4H-SiC, molybdenum interstitial defect (Mo_i), M_tot = 3 μ_B at q = +3, M_tot = 2 μ_B at q = +2
functional: DD-r2SCAN
remark: the spin is unsure; such values missed their lab check
emission width at 0 K (electron capture at charge +3): 0.36 eV

GaN, tungsten interstitial defect (W_i), total magnetic moment 0 μB for q = +4 and 1 μB for q = +3, metastable configuration at q = +4
functional: r2SCAN meta-GGA
remark: such values missed their lab check
emission width at 0 K (electron capture at charge +4): 0.36 eV

Si, substitutional chlorine (Cl_Si), M_tot = 0 μ_B at q = +1, M_tot = 1 μ_B at q = 0
functional: HSE06 hybrid DFT
remark: the spin is unsure; may be a broken-symmetry spin state; such values missed their lab check
emission width at 0 K (hole capture at charge 0): 0.08 eV

InGaZnO4 (P2/m, no. 10), Tc-for-Ga substitution, no cation disorder, net spin moment per supercell 2 μB in charge state +2 and 3 μB in charge state +1
functional: DD-r2SCAN
remark: such values missed their lab check
emission width at 0 K (hole capture at charge +1): 0.54 eV

monoclinic HfO2 (P21/c), interstitial H, net spin 0 μB at charge +1 and 1 μB at charge 0, in a metastable form at charge 0
functional: DD-r2SCAN
remark: one charge is never the lowest (negative U); the host also self-traps holes; such values missed their lab check
emission width at 0 K (hole capture at charge 0): 0.55 eV

β-Si3N4, rhodium interstitial defect (Rh_i), M_tot = 1 μ_B at q = -2, M_tot = 0 μ_B at q = -3
functional: HSE06 hybrid DFT
remark: one charge is never the lowest (negative U); the same atoms are lower as another defect; such values missed their lab check
emission width at 0 K (hole capture at charge -3): 0.55 eV

monoclinic ZrO2 (P21/c), Re on Zr's site, net spin 1 μB at charge +2 and 2 μB at charge +1
functional: DD-r2SCAN
remark: the host also self-traps holes; such values missed their lab check
emission width at 0 K (hole capture at charge +1): 0.52 eV

α-Al2O3 (R-3c, No. 167), selenium on the oxygen site (Se_O), M_tot = 0 μ_B at q = +6, M_tot = 1 μ_B at q = +5
functional: r2SCAN meta-GGA
remark: it has rearranged away from the named sites; an unsure charge correction; one charge would lose its carrier to a band; such values missed their lab check
emission width at 0 K (electron capture at charge +6): 0.72 eV

monoclinic Ga2O3, nitrogen on the oxygen site (N_O), O site, CN = 3 (Ga), d_avg = 1.91 Å, M = 1 μB (q = +4), 0 μB (q = +3)
functional: DD-r2SCAN
remark: it has rearranged away from the named sites; the same atoms are lower as another defect; one charge is never the lowest (negative U); the spin is unsure; such values missed their lab check
emission width at 0 K (electron capture at charge +4): 0.59 eV

diamond-cubic Ge (Fd-3m), Ir on Ge's site, net spin 0 μB at charge +1 and 1 μB at charge 0
functional: DD-r2SCAN
remark: such values missed their lab check
emission width at 0 K (electron capture at charge +1): 0.02 eV
emission width at 0 K (hole capture at charge 0): 0.07 eV

α-quartz SiO2, pair made of a hydrogen interstitial defect and carbon on the oxygen site (H_i–C_O), M_tot = 0 μ_B at q = +1, M_tot = 1 μ_B at q = 0
functional: r2SCAN meta-GGA
remark: such values missed their lab check
emission width at 0 K (electron capture at charge +1): 0.63 eV

HfSiO4 (I41/amd), vacancy of O, net spin 1 μB at charge +1 and 0 μB at charge 0
functional: HSE06 hybrid DFT
remark: one charge is never the lowest (negative U); such values missed their lab check
emission width at 0 K (electron capture at charge +1): 0.58 eV
emission width at 0 K (hole capture at charge 0): 0.59 eV